Computed values

Q: What does RPBE give for substitutional Mn at the Al site of the Σ5 (310)[001] symmetric tilt grain boundary in CsCl-type IrAl (1 solute atom per 0.85 nm²) (remark: not checked against measurements)?
A: The solute segregation energy to the energetically preferred site from a substitutional site in bulk IrAl (negative if bound) is -0.01 eV.